## the gas-phase abstraction VOCl3 + SiCl3 → VOCl2 + SiCl4
ωB97X-D3(BJ) results
ΔS_r(T = 298 K, P = 1 bar): -3.4 J/(mol K)
ΔZPE of reaction: -0.6 kJ mol⁻¹

## the second transition state in the aqueous cleavage of the Si-C bond of SiH-CH2 at a corner of the cage Si4(CH2)6, whose other corners bear H (a cluster model of SiC) by OH⁻, 3 further explicit waters, etchant at 1 mol/L, direct path with no adduct; at this point: H transfer
B3LYP-D4/C-PCM results
interatomic distance r(Si-C) for the bond to the departing group: 4.230 Å
absolute value of the imaginary frequency: 301 cm-1

## the gas-phase ligand exchange Ru(Me-amd)2(CO)2 + BCl3 → Ru(Me-amd)Cl(CO)2 + BCl2N(C(CH3)(NCH3))(CH3), Me-amd: N,N'-dimethylacetamidinate
transition-state theory with Eckart tunneling on r2SCAN-D4//ωB97X-D3(BJ) results
remark: not checked against measurements; overstated, as the saddle lies below the reactants
common logarithm of the high-pressure limiting rate coefficient in cm³ molecule⁻¹ s⁻¹ at 100 °C: -14.0
common logarithm of the high-pressure limiting rate coefficient in cm³ molecule⁻¹ s⁻¹ at 200 °C: -14.5
common logarithm of the high-pressure limiting rate coefficient in cm³ molecule⁻¹ s⁻¹ at 300 °C: -14.7
common logarithm of the high-pressure limiting rate coefficient in cm³ molecule⁻¹ s⁻¹ at 400 °C: -14.8

## nitrided SiO2 film on a 4H-SiC(11-20) substrate, N atom (bonded to 3 Si at 1.75 to 1.77 Å; 3.6 Å from the defect's centre; 0.9 Å into the 4H-SiC from the interface) at interstitial H (charge -1; 3.8 Å into the 4H-SiC from the interface) in a stack
DFT-HSE06 results
remark: one small model of the interface
q_IAO(N) in the ground state: -1.09 e

## W (Pm-3n), point defect Ni_{i}
optB86b-vdW on r2SCAN geometries results
remark: not checked against measurements
solution energy of Ni relative to bulk Ni: 4.57 eV

## solid Ga(C13H25N2)(C4H9)2 (C13H25N2 has SMILES CC(=CC(C)=NC(C)(C)C)[N-]C(C)(C)C, C4H9 has SMILES [CH2-]C(C)C), hypothetical molecular crystal isostructural with its aluminum counterpart, space group P21/c, 4 formula units per primitive cell
rev-vdW-DF2 results
density: 1.207 g/cm³
lattice constant along the unique axis: 25.029 Å

## dimerized Si(100) (2×1) fully covered by NH2/H pairs, one per dimer, with the NH2 groups in line along one side of the row, F atom (bonded to B; one of 3 alike) of intact adsorbed BF3, adsorbate coverage of 0.85 per nm²
HSE06 ΔSCF on r2SCAN+rVV10 geometries results
remark: not checked against measurements
F 1s XPS chemical shift referenced to the F atom bonded to B in the free BF3 molecule: -4.79 eV

## unmodified iridium (111), ordered monolayer of the phosphonic acid C12H27O3P (R-PO(OH)2 → RPO3* + H2, R = dodecyl), molecular coverage 3.93 nm⁻², 1 per periodic cell
r2SCAN+rVV10 on rev-vdW-DF2 geometries results
remark: not checked against measurements; a thicker slab probably binds a little more strongly
per-molecule reaction energy ΔE_r (from the uncoated surface and gaseous reactant, ΔE_r < 0 favorable): -2.05 eV